Computed values

L12 Fe3Pt (Pm-3m), (111) surface, 6.4 Å film by GGA-PBEsol => work function 5.02 eV
Nb3MoCN2 (I4mm, No. 107), (100) surface plane, thickness t = 8.7 Å by GGA-PBEsol => work function 3.52 eV
YAg2 (I4/mmm), (100) surface, 5.4 Å film by DFT-LDA => work function 3.86 eV
TaSeTe (R3m, No. 160), two-dimensional crystal, 1-layer-thick film by PBE+D3(BJ) (remark: doubtful) => work function 5.13 eV
Cu, (001) surface plane, thickness t = 5.4 Å by rVV10 => work function 4.86 eV; vs expt.: work function 4.59 eV (fcc, single crystal, (001) face)
orthorhombic Cu2GeSe3 (Imm2, No. 44), (100) surface plane, thickness t = 8.0 Å by GGA-PBEsol => work function 5.06 eV
C40 NbSi2, (0001) surface plane, thickness t = 4.4 Å by RPBE => work function 4.22 eV; vs expt.: NbSi2 (P6222): work function 4.2 eV
MoSi2-type AlAu2, (001) surface plane, thickness t = 17.5 Å by GGA-PBE => work function 4.85 eV